Simulation summary

- GaCrVC (P-3m1, No. 164): MACE-MPA-0 (machine-learned potential) elastic constant C44 84.33 GPa, Poisson's ratio (Hill average) 0.280, longitudinal speed of sound in a polycrystal 6.528 km/s, transverse speed of sound in a polycrystal 3.611 km/s, elastic Debye temperature 528.2 K
- FeYB (P4/nmm, No. 129): DFT-PBEsol bulk modulus 70 GPa
- Ru5Pt4 (I4/mmm, No. 139): DFT (LDA) calculated band gap 0.00 eV
- SnTe2 (tin ditelluride) (P63mc, No. 186), +3% axial strain along [0001] at fixed cross-section: HSE06+D3(BJ) calculated band gap 0.00 eV
- KCsTeF6 (P312, No. 149): AK13 onset of strong absorption (10 per μm) 4.917 eV, reflectance at 589 nm 3.703 %, refractive index at 589 nm 1.477, extinction coefficient at 589 nm 0.000, refractive index at 193 nm 1.175, extinction coefficient at 193 nm 0.000
- Li5SbO4 (C2/m, No. 12): TM (remark: doubtful: it includes the strain energy of another functional's geometry) formation energy -1.68 eV per atom
- monoclinic barium bismuthate (C2/m, No. 12), ε_[001] = +1.5%, uniaxial: DFT-HSE06 calculated smallest direct gap 2.096 eV, energy relative to the unstrained cell 1.840 meV/atom, uniaxial stress, positive in tension 2.420 GPa
- In4AlP5 (I-4m2): DFT-PBEsol hole mass (harmonic mean over directions) 0.175 m_e
- Hg2Mg4STe5 (P3m1, No. 156): optB88-vdW density of states within about 0.4 eV of the Fermi level 0.339 states/eV per atom
- Au2Sr (P6/mmm, No. 191), at the lattice parameters of BaAu2: DFT-HSE06 density of states within about 0.2 eV of the Fermi level 0.298 states/eV per atom, mean Fermi velocity 9.198 10⁵ m/s
- cubic potassium hexabromotellurate (Fm-3m, No. 225): DFT-HSE06 calculated smallest direct gap 2.878 eV, hole mass (harmonic mean over directions) 1.653 m_e
- orthorhombic yttrium chromite, ε_[100] = +0.8%, uniaxial: vdW-DF (remark: not the ground state) magnetic moment 0.60 μB per atom
- B4N3P (Amm2, No. 38): GFN1-xTB (tight binding) volume 7.4 Å³ per atom
- OsPbF6 (R-3, No. 148): HISS magnetic moment 0.25 μB per atom
- Al5GaN5Sb (P3m1, No. 156), under biaxial strain of +2.25% in the (0001) plane: DFT-HSE06 calculated band gap 0.00 eV
- MoCl3 (molybdenum trichloride) (Pm-3m, No. 221), external pressure of 1.5 GPa: DFT-r2SCAN (remark: doubtful: two programs disagree under PBEsol) reflectance at 589 nm 34.28 %, extinction coefficient at 589 nm 0.431
- NiCoFe5Mn (Immm, No. 71), under biaxial strain of -1.5% in the (001) plane: DFT-PBEsol longest distance from Fe to its first shell of neighbours 2.417 Å, strain normal to the (001) plane 2.048 %
- InCu2Zr5 (I4/mmm, No. 139): DFT-r2SCAN volume 19.8 Å³ per atom
- bcc plutonium: PBEsol+SOC (remark: not the ground state) calculated band gap 0.00 eV; vs expt.: band gap = 0 eV (ε, bcc, metallic, no gap)
- BaSrZrS4 (I4mm): B3PW91 calculated smallest direct gap 1.925 eV
- PdAg3Co12 (P-6m2, No. 187): EAM (force field) bulk modulus 162 GPa
- ZrPo (P63/mmc): DFT-r2SCAN mean Fermi velocity 1.725 10⁵ m/s
- ordered Sr0.5Ca0.5Y2O4 (F-43m, No. 216), -2.4% biaxial strain parallel to (001), zero out-of-plane strain: PET-MAD-S 1.6 (machine-learned potential) energy relative to the unstrained cell 15.10 meV/atom, mean in-plane stress, positive in tension -6.413 GPa
- Ga2Ni2LaMg (P-3m1, No. 164), under biaxial strain of +1.6% in the (0001) plane: DFT-r2SCAN lattice constant a 4.270 Å, lattice constant c 6.979 Å, density 6.330 g/cm³, mean distance to the nearest neighbour 2.606 Å, shortest distance from Mg to its first shell of neighbours 2.665 Å, longest distance from Mg to its first shell of neighbours 2.847 Å
- Mo3TiSe2Te6 (P3m1, No. 156), under biaxial strain of -1.5% in the (0001) plane: r2SCAN+rVV10 volume 24.4 Å³ per atom
- Ag2CaGeS4 (I-42m, No. 121), ε_[001] = -0.5%, uniaxial: PET-MAD-S 1.6 (machine-learned potential) volume 21.6 Å³ per atom
- PS3F (Pc, No. 7), under biaxial strain of +3.6% in the (100) plane: PET-MAD-S 1.6+D3(BJ) (machine-learned potential) volume 23.9 Å³ per atom
- Al7PAs2Sb4 (R3m, No. 160): DFT-HSE06 volume 26.1 Å³ per atom
- Mo3Al (Fm-3m, No. 225): SCAN density of states within about 0.2 eV of the Fermi level 0.801 states/eV per atom, mean Fermi velocity 4.718 10⁵ m/s
- ZrGe2 (zirconium digermanide) (P6222, No. 180): DFT-PBEsol density of states within about 0.2 eV of the Fermi level 0.400 states/eV per atom
- Sc4SbTe4 (I4/m, No. 87), at the lattice parameters of Sc4AsTe4: vdW-DF-C09 density of states within about 0.2 eV of the Fermi level 0.333 states/eV per atom
- NbRbP2O8 (C2/m, No. 12): AM05 volume 16.2 Å³ per atom